{"formula": "La2Ag2In", "sg": "P4/mbm", "xc": "r²SCAN", "electrons per atom (filled shells, La 5d)": 2.2, "band centre from the Fermi level (filled shells, La 5d) [eV]": -1.94, "electrons per atom (filled shells, La 4f)": 0.2, "band centre from the Fermi level (filled shells, La 4f) [eV]": -1.57, "electrons per atom (filled shells, Ag 4d)": 9.7, "band centre from the Fermi level (filled shells, Ag 4d) [eV]": -5.38}
{"formula": "BaCa19", "sg": "P4/mmm", "xc": "r²SCAN", "nearest neighbours (Ca–Ca) [Å]": 3.92, "nearest neighbours (Ba–Ca) [Å]": 3.97}
{"formula": "Ni5Ge3", "sg": "Cmmm", "xc": "r²SCAN", "reflectance (450 nm) [%]": 44, "reflectance (550 nm) [%]": 49, "reflectance (633 nm) [%]": 53, "reflectance (650 nm) [%]": 54}
{"formula": "Ag2ScF5", "sg": "Pnma", "xc": "r²SCAN", "volume [Å³/atom]": 13.0}
{"formula": "MgAs4", "sg": "P41212", "xc": "r²SCAN", "hole mass (in the ab plane) [m_e]": 1.1, "hole mass (along c) [m_e]": 1.2}
{"formula": "Nb6CrGa", "sg": "Pm-3", "xc": "r²SCAN", "site moments (Nb) [μB]": -0.17, "site moments (Cr) [μB]": 2.54}
{"formula": "C16H13Cl2FN2OS", "sg": "P-1", "xc": "r²SCAN+rVV10", "electrons per atom (filled shells, C 2p)": 2.7, "band centre from the valence band top (filled shells, C 2p) [eV]": -5.28, "electrons per atom (filled shells, H 1s)": 0.7, "band centre from the valence band top (filled shells, H 1s) [eV]": -5.56, "electrons per atom (filled shells, O 2p)": 4.6, "band centre from the valence band top (filled shells, O 2p) [eV]": -3.19}
{"formula": "SrZn2GaSi", "sg": "Imm2", "xc": "r²SCAN", "bulk modulus [GPa]": 64}
{"formula": "Ru2VGe", "sg": "P4/mmm", "xc": "r²SCAN", "field gradient Vzz (Ru) [×10²¹ V/m²]": -1.79, "field gradient's asymmetry (Ru)": 0.69, "quadrupole coupling size (Ru) [MHz]": 19.9, "highest NQR line (Ru) [MHz]": 5.55, "field gradient Vzz (V) [×10²¹ V/m²]": 2.14, "field gradient's asymmetry (V)": 0.00}
{"formula": "Ra2MnUO6", "sg": "Fm-3m", "xc": "r²SCAN+U", "energy of formation [eV/atom]": -3.06}
{"formula": "BaLu2PdO5", "sg": "P4/mbm", "xc": "HSE", "calculated least direct gap [eV]": 3.88, "calculated band gap with spin-orbit coupling [eV]": 3.69}
{"formula": "Ti2GaGe", "sg": "P21/m", "xc": "r²SCAN", "unscreened plasma energy of free electrons [eV]": 3.37, "least unscreened plasma energy over polarisations [eV]": 2.68, "lowest plasmon [eV]": 17.29, "sunlight absorbed by an opaque piece [%]": 48, "daylight through a 10 nm film [%]": 26, "width of hyperbolic range [eV]": 0.00}